Computed values

[PET-OMat-S (machine-learned potential)] BaFe2TiO6 [R3], +1% uniaxial strain along [0001]: strain energy = 0.702 meV per atom, uniaxial stress (tension positive) = 1.715 GPa
[PET-OMAD-S (machine-learned potential)] Ag11CuSn4 [Fmm2], (010)-plane biaxial strain: +1.5%: strain energy = 2.864 meV per atom, average in-plane stress (tensile positive) = 1.711 GPa
[PET-MAD-S 1.6 (machine-learned potential)] InAl2PAs2 [Imm2], (010)-plane biaxial strain: +2.4%: strain energy = 11.65 meV per atom, average in-plane stress (tensile positive) = 3.197 GPa
[PET-MAD-S 1.6 (machine-learned potential)] ZnGeTi2O6 [R3], (0001)-plane biaxial strain: -2%: strain energy = 6.643 meV per atom, average in-plane stress (tensile positive) = -5.002 GPa
[PBE] Fe7Co [Im-3m], uniaxial ε_[110] = -3%, ε_⊥ = 0 (remark: doubtful): strain energy = 11.14 meV per atom
[SevenNet-0 (machine-learned potential)] cubic ZnSe, under biaxial strain of +2% in the (111) plane, other dimensions fixed: strain energy = 7.721 meV per atom, average in-plane stress (tensile positive) = 2.494 GPa
[EAM (force field)] C14 Laves phase TiFe2 [P63/mmc], under biaxial strain of -2.4% in the (0001) plane, other dimensions fixed: strain energy = 21.45 meV per atom, average in-plane stress (tensile positive) = -11.30 GPa
[MACE-MPA-0 (machine-learned potential)] Fe5Co2Ni3 [P4/mmm], shear strain of +3.38% between the [001] and [110] directions: strain energy = 4.132 meV per atom, τ_shear = 3.419 GPa
[PBE+D3(BJ)] Zr2SSeTe2 [P3m1], uniaxial ε_[1-100] = +2%, ε_⊥ = 0: strain energy = 2.993 meV per atom, uniaxial stress (tension positive) = 1.891 GPa
[SevenNet-l3i5 (machine-learned potential)] Cr2PI [Pmn21], [001] axis strained uniaxially by -1% (remark: doubtful): strain energy = 0.748 meV per atom, uniaxial stress (tension positive) = -1.237 GPa
[MACE-MPA-0 (machine-learned potential)] Hf2ZrNb2N5 [R-3m], (0001)-plane biaxial strain: +1%: strain energy = 2.340 meV per atom, average in-plane stress (tensile positive) = 3.264 GPa
[PBE] BaCeO2F2 [R3m], under biaxial strain of +1% in the (10-10) plane, other dimensions fixed: strain energy = 1.408 meV per atom, average in-plane stress (tensile positive) = 1.763 GPa